Simulation summary

With r2SCAN, we obtain for Sc_{Nb} in tetragonal Nb4N3 (space group No. 139) (energetically preferred site among the inequivalent ones) (remark: not checked against measurements) a dissolution energy of Sc with elemental bulk Sc and Nb as reference states of -1.72 eV. Calculations on the reaction Ir(EtCp)(cod)* → Ir(EtCp)* + cod* on Ir(211) precovered with 7.7 O per nm² (1.82 nm² cell, cod: 1,5-cyclooctadiene) with RPBE//rev-vdW-DF2 (remark: any barrier to entering the layer is left out) yield an apparent activation barrier, referenced to the gas-phase reactant of 1.29 eV. With LAK on r²SCAN geometries, we obtain for silicon (space group Fd-3m) substitutionally doped with vanadium to 7.7×10²⁰ atoms/cm³ (1.56 atomic percent) (neutral dopants in a periodic supercell, undoped r2SCAN lattice parameters, without SOC) (remark: not checked against measurements) a theoretical mean energy of the majority-spin V d level in the gap relative to the VBM of 0.070 eV, a theoretical bottom of the V d level in the majority-spin channel within the bandgap, relative to the valence band maximum of 0.01 eV, a theoretical maximum energy of the majority-spin V d-derived gap states above the VBM of 0.15 eV, a filling of the majority-spin vanadium d level in the gap of 51 % and a share on V of the majority-spin V d level in the gap of 86 %. Calculations on a Si_{Ga}-V_{In} pair in monoclinic IGZO (InGaZnO4) (space group No. 10) (ordered cation arrangement, at the In site with 6 O nearest neighbours, mean distance 2.19 Å, net magnetization 1 μB in charge state -1 and 0 μB in charge state -2) with HISS (remark: such values missed their lab check) yield a classical (Franck-Condon) emission energy for radiative electron capture at charge -1 of 0.82 eV, a vertical excitation energy from the defect level to the CBM, initial charge state -2 of 3.51 eV, an E_em for hole capture at q = -2 (vertical, if radiative) of 0.53 eV and a vertical absorption energy for exciting a valence band electron to the defect at charge -1 of 3.23 eV. Calculations on interstitial Fe in alpha-Al2O3 (space group R-3c) (net spin 2 μB at charge +4 and 1 μB at charge +3) with r2SCAN (remark: an unsure charge correction; one charge would lose its carrier to a band; such barriers missed their lab check, and real ones can be far lower) yield a classical hole capture barrier at charge +3 from the configuration coordinate diagram of 0.33 eV and a ΔE_b for h⁺ capture (Marcus), initial charge state +3 of 0.33 eV. Calculations on Ru_{C} in cubic diamond (carbon) (charge +1, spin 1/2, about D2d symmetry, nucleus: C with 4 C at 1.52 to 1.56 Å, 2.57 Å from the atom with the most spin, mean of 4 alike) with PBEsol on HSE06 geometries (remark: another electronic state than HSE06's; not a gapped ground state in this method) yield an isotropic HFCC for ¹³C of 14.4 MHz, a dipolar ¹³C hyperfine coupling constant T (A∥ = a_iso + 2T) of 1.72 MHz and a ∫(ρ↑ − ρ↓) dV over the atom's Voronoi cell of 0.015 electrons. Calculations on the reaction Si-C + H2S → Si-SH + H-C of one molecule with one Si-C bond in hydrogenated amorphous silicon carbide (SiC:H) with 42% H (modelled as Si40C44H60) (at one 1.9 Å bond picked for a low transition state, with the attacked Si bonded to 4 C, and the leaving C to 4 Si at angles of 86°, 121° and 122° to the bond) with transition-state theory on r²SCAN+rVV10 (remark: not checked against measurements; the glass is a bond-switching model; may be several orders of magnitude too high; rough, as the saddle's unstable mode wasn't resolved; no tunnelling or back reaction) yield an intrinsic rate constant at 25 °C with the molecule in place at the bond (log10 of the value in s⁻¹) of -5.4 and a log₁₀ k_eff (effective rate per bond in s⁻¹, equilibrium with 1 bar gas, 25 °C) of -19.5. Calculations on the band of the C-C stretch of CH bonded to two C (mixed with the bend of CH bonded to two C; the 3rd highest in wavenumber of 3 such; one mode per cell) at the reacting site after the step Si-H* + CoCp2 → Si-C5H5* + CoH(C5H5) on Si(100)-(2×1):H with one H bonded to each Si of every dimer (cell area 1.2 nm²) with rev-vdW-DF2 (remark: the product may have lower forms) yield an average interatomic distance in the bonds that stretch of 1.456 Å.